At the DFT-r2SCAN level, the (001) surface of CaMgO4 (P21/c) (10.3 Å film) (remark: doubtful: it includes the strain energy of another functional's geometry) shows a surface energy of 0.7 J/m².